Calculated properties

With PET-OMAD-S (machine-learned potential), we obtain for ordered Al0.125Ga0.875B2 in P6/mmm (remark: doubtful: the cell and its end members may not have kept one structure) a ΔH_mix relative to AlB2 (P6/mmm) and GaB2 (P6/mmm) of 7.609 meV/atom.